| Crystal | Case | Functional | Remark | Result |
|---|---|---|---|---|
| gaseous ZnH(SMe) | name: hydrido(methanethiolato)zinc | binary-encounter-Bethe (BEB) theory on G0W0 levels//ωB97X-D3(BJ) | this method missed its lab check | total electron-impact ionization cross section at the peak 10.8 Å² |
| gaseous In(hfac) | name: (hexafluoroacetylacetonato)indium | binary-encounter-Bethe (BEB) theory on G0W0 levels//ωB97X-D3(BJ) | this method missed its lab check | total electron-impact ionization cross section at the peak 22.3 Å² |
| gaseous GaH(OEt) | name: ethoxohydridogallium | binary-encounter-Bethe (BEB) theory on G0W0 levels//ωB97X-D3(BJ) | this method missed its lab check | total electron-impact ionization cross section at the peak 11.4 Å² |
| gaseous BH3(py) | name: trihydrido(pyridine)boron | binary-encounter-Bethe (BEB) theory on G0W0 levels//ωB97X-D3(BJ) | this method missed its lab check | total electron-impact ionization cross section at the peak 16.2 Å² |
| gaseous GeH3(NHtBu) | name: (tert-butylamino)germane | binary-encounter-Bethe (BEB) theory on G0W0 levels//ωB97X-D3(BJ) | this method missed its lab check | total electron-impact ionization cross section at the peak 18.9 Å² |
| gaseous BiS | name: bismuth monosulfide | binary-encounter-Bethe (BEB) theory on G0W0 levels//ωB97X-D3(BJ) | this method missed its lab check | total electron-impact ionization cross section at the peak 9.94 Å² |
| gaseous ZnH(NMe2) | name: (dimethylamido)hydridozinc | binary-encounter-Bethe (BEB) theory on Hartree-Fock orbitals with an ωB97M-V threshold | this method missed its lab check | total electron-impact ionization cross section at the peak 11.2 Å² |
| gaseous WFCl5 | name: pentachlorofluorotungsten | binary-encounter-Bethe (BEB) theory on G0W0 levels//ωB97X-D3(BJ) | not checked against measurements | total electron-impact ionization cross section at the peak 22.3 Å²; electron impact energy at maximum σ_ion 74 eV |
| gaseous Si(vinyl)3 | name: trivinylsilicon | binary-encounter-Bethe (BEB) theory on Hartree-Fock orbitals with an ωB97M-V threshold | this method missed its lab check | total electron-impact ionization cross section at the peak 17.8 Å² |
| gaseous SiH(SiH3)2 | name: hydridobis(silyl)silicon | binary-encounter-Bethe (BEB) theory on G0W0 levels//ωB97X-D3(BJ) | this method missed its lab check | total electron-impact ionization cross section at the peak 13.9 Å² |
| gaseous AlF2 | name: aluminium difluoride | binary-encounter-Bethe (BEB) theory on G0W0 levels//ωB97X-D3(BJ) | this method missed its lab check | total electron-impact ionization cross section at the peak 4.94 Å² |
| gaseous SnMe3(dmp) | name: (3-dimethylaminopropyl)trimethyltin | binary-encounter-Bethe (BEB) theory on G0W0 levels//ωB97X-D3(BJ) | this method missed its lab check | total electron-impact ionization cross section at the peak 31.9 Å² |